indium manganite (#194)
functional: r2SCAN+U and PBEsol+U
high-frequency dielectric constant ε∞: 6.75
ionic permittivity: 13.9
refractive index: 2.60
birefringence: 0.061
sub-gap reflectivity R: 0.197
clamped-ion polarisability: 9.12 Å³ per formula unit